First-principles data

| Crystal | Symmetry | Case | Theory | Remark | Result |
|---|---|---|---|---|---|
| monoclinic CaV₃O₈ (calcium vanadium oxide) | C2/m | (110) facet, slab thickness = 9.3 Å | PBEsol | - | valence band maximum below the vacuum level 5.02 eV |
| monoclinic Sn₂Mo₂S₇Te | Cm | - | r2SCAN | - | lattice parameter along the a axis 12.86 Å; lattice parameter b 7.000 Å; lattice constant c 7.548 Å |
| triclinic K₂MnHgCl₆ (potassium manganese mercury chloride) | P1̄ | (110) facet, slab thickness = 3.6 Å | GAM | not the ground state | electron affinity (EA) 3.58 eV |
| hexagonal Ti₄SnBiN₂ (titanium tin bismuth nitride) | P6̄m2 | (112̄0) facet, slab thickness = 4.8 Å | HSE06 | - | theoretical band gap 0.00 eV |
| Sc4Sb2PS | P2/m | neutral Sb-on-S antisite, 32-atom cell | r2SCAN+SOC | - | mean density of states in a window of roughly ±0.4 eV centred on EF 0.294 states/eV per atom |
| Y3Zn4Ga4 | C2/m | neutral Zn vacancy, 33-atom cell, from the pure elements | SOGGA | doubtful: it includes the strain energy of another functional's geometry | formation energy E_f 1.43 eV |
| trigonal UBi₂O₆ (uranium bismuth oxide) | P3̄m1 | (112̄0) facet, slab thickness = 3.9 Å | HISS | - | theoretical smallest valence-to-conduction band gap at the same k-point 4.557 eV |
| monoclinic Al₇P₂As₅ | Cm | neutral vacancy on the Al sublattice (V_Al) (site 5 of 7), 42-atom cell, chemical potentials of the pure elements | HSE06 | doubtful: it includes the strain energy of another functional's geometry | formation energy E_f 5.77 eV |
| rhombohedral MgMn₂F₆ (magnesium manganese fluoride) | R3̄ | (0001) facet, slab thickness = 10.1 Å | SCAN+rVV10 | doubtful: it includes the strain energy of another functional's geometry | surface energy γ 0.21 J/m2 |
| W3MoS6Se2 | P-6m2 | - | GFN1-xTB (tight binding) | doubtful: it relaxed to a cell whose proportions differ from the given one's by over 8% | theoretical HOMO-LUMO gap 0.059 eV |
| V2CS | R-3m | (11-20) surface, 4.6 Å film | SevenNet-l3i5 (machine-learned potential) | - | surface energy γ 1.78 J/m2 |
| intermetallic Pt₂In₃ | - | (0001)-oriented slab, approximately 11 Å thick, with Zn on the outermost In sites | OFR2 | - | work function Φ 4.57 eV |
| tetragonal Fe₅GaP (iron gallium phosphide) | P4/mmm | Co on the Fe site (Co_Fe) (12-fold site), 1 out of 20 | PBEsol | - | substitutional energy 0.12 eV |
| tetragonal LaVO4 | I41/amd | Ga substituting for V, 1 in 6 | HSE06 | - | substitutional energy 9.18 eV |
| orthorhombic Au₃In₂Sb (gold indium antimonide) | Cmcm | (010) facet, slab thickness = 3.7 Å | HSE06 | - | mean density of states in a window of roughly ±0.2 eV centred on EF 0.441 states/eV per atom |
| monoclinic intermetallic Sr₄Cu₃AgZn₂ | Cm | - | r2SCAN | - | B0 38 GPa |
| rhombohedral HfTaCN (112̄0) surface | R3̄m | slab thickness = 7.9 Å | PBEsol | - | mean density of states in a window of roughly ±0.2 eV centred on EF 0.504 states/eV per atom |
| monoclinic CdHgZn₃Te₅ (cadmium mercury zinc telluride) | Cm | - | r2SCAN | - | mean atomic volume 31.1 Å³/atom |
| tetragonal ZrCo₄Ge₆ (zirconium cobalt germanide) | I4̄2m | (001) facet, slab thickness = 4.3 Å | r2SCAN | - | mean density of states in a window of roughly ±0.2 eV centred on EF 0.612 states/eV per atom |
| Fr5Br2I3 | C2/m | (110) surface, 10.1 Å film | HSE06 | - | valence band maximum below the vacuum level 5.79 eV |
| rhombohedral intermetallic SrMgAuAg (112̄0) surface | R3m | slab thickness = 7.0 Å | HSE06 | doubtful | mean density of states in a window of roughly ±0.2 eV centred on EF 0.384 states/eV per atom |
| intermetallic Mg₄GaSn | - | (101)-oriented slab, around 11 Å thick, {111} surface in the parent cubic setting, substitutional Al on the outermost Mg sites | r2SCAN | doubtful | mean density of states in a window of roughly ±0.2 eV centred on EF 0.355 states/eV per atom |
| Mg14CuBi | P-6m2 | Li substituting for Mg (next to 12 Mg), 1 in 28 | SCAN | doubtful: it includes the strain energy of another functional's geometry | substitutional energy -0.23 eV |
| orthorhombic intermetallic La₂Au₄Ga₃Al | C222 | Pd on the Au site (Pd_Au) (site 2 of 3), 1 out of 12 | r2SCAN | - | mean density of states in a window of roughly ±0.4 eV centred on EF 0.473 states/eV per atom |
| Sr5CaZn4Ga2 | P3m1 | - | MACE-MPA-0 (machine-learned potential) | - | polycrystalline transverse sound velocity 2.190 km s⁻¹; θD from the mean sound velocity 233.4 K |
| tetragonal intermetallic PdZnIn₄ | P4/mmm | Sn on the In site (Sn_In), 1 out of 16 | PET-MAD-S 1.6 (machine-learned potential) | - | substitutional energy 0.14 eV |
| tetragonal Sc₂Hf₅ZrN₈ (scandium hafnium zirconium nitride) | I4/mmm | - | N12 | - | heat of formation -1.76 eV atom⁻¹ |
| Fr5HF4 | I4/m | neutral F vacancy, 30-atom cell, from the pure elements | PBEsol | - | formation energy E_f 5.67 eV |
| orthorhombic AlBiO₄ (aluminum bismuth oxide) | Cmmm | (100) facet, slab thickness = 13.0 Å | HISS+SOC | doubtful: it includes the strain energy of another functional's geometry | surface energy γ 2.25 J/m2 |
| trigonal Fr₂ThI₆ (francium thorium iodide) | P3̄m1 | (101̄0) facet, slab thickness = 14.5 Å | HSE06 | - | nearest-neighbor distance averaged over all atoms 3.289 Å; film thickness t from the outermost nuclear positions 12.51 Å; shortest interatomic distance 3.037 Å |
| orthorhombic intermetallic Ag₅RhCo₆Al₄ | Fmm2 | - | r2SCAN | doubtful: it relaxed to a cell whose proportions differ from the given one's by over 8% | magnetic moment 0.60 Bohr magnetons per atom |
| VRh3 | Pm-3m | (111) surface, 6.5 Å film | r2SCAN | - | mean density of states in a window of roughly ±0.2 eV centred on EF 1.038 states/eV per atom |